When an H atom (of a hydroxyl; nearest O at 0.975 and 1.82 Å; its O has Ga at 1.97 Å (which has 5 O), In at 2.15 Å (6 O)) at interstitial H (charge -1; as a hydroxyl; nearest metals Zn at 2.2 Å, Zn at 2.3 Å, Ga at 2.4 Å, In at 2.7 Å and In at 3.0 Å) in InGaZnO$_{4}$ (amorphous) is calculated with HSE06 on r2SCAN geometries (remark: such values missed their lab check, which had only other elements; a learned potential made the glass; it may ionize in a larger cell; metals trap two of the electrons, and in HSE06 such forms are almost never as stable as charge +1; includes a lasting rearrangement of the glass), the nuclear quadrupole coupling constant C_Q of ²H is 0.260 MHz and the asymmetry η$_{Q}$ of the quadrupole coupling tensor is 0.06.